Task: estimate the PBE result for ilmenite-type zinc tin trioxide.
Answer: heat of formation -1.5 eV/atom